Simulation summary

1. tetragonal Ti₃Nb₂CN₄ (space group #107), neutral Ti_{Nb} (next to 1 C and 5 N), cell size N_atoms = 50: r²SCAN density of electronic states g(E) within roughly 0.4 eV on either side of the Fermi level 0.397 states/eV per atom
2. trigonal Ca₂CdO₃(10-10) surface (space group #164), 8.8 Å slab: r²SCAN E_vac − E_VBM 3.50 eV
3. cubic IrRhAl₂(1 1 0) surface (space group #225), 10.5 Å slab: HSE electron work function 5.03 eV
4. monoclinic Al₃B₂P₄As(0 1 0) surface (space group #8), 5.3 Å slab: HSE E_vac − E_VBM 5.70 eV
5. monoclinic Al₇PAs₆ (space group #8), Si_{As} (site 6 of 6), 1 out of 18: r2SCAN+SOC substitution energy 2.57 eV
6. rhombohedral In₃GaP₂Sb₂ (space group #160), Ge_{Ga}, 1 out of 4: r2SCAN+SOC density of electronic states g(E) within roughly 0.4 eV on either side of the Fermi level 0.127 states/eV per atom
7. monoclinic yttrium pentaphosphide (YP₅) (space group #11), (0 0 1) facet, 15.5 Å slab: PET-OMat-S+D3(BJ) (machine-learned potential) surface energy 1.61 J/m²
8. tetragonal BaAu₂InSn (space group #119): PET-OMat-S (machine-learned potential) atomic volume 27.3 Å³ per atom